{"formula": "Ta2FeGa3", "sg": "P6_3/mmc, #194", "xc": "r2SCAN", "shear modulus [GPa]": 106, "Young's modulus [GPa]": 266, "lateral contraction ratio ν": 0.25, "density ρ [g/cc]": 11.9, "bulk modulus B [GPa]": 180, "universal anisotropy index A^U": 0.02}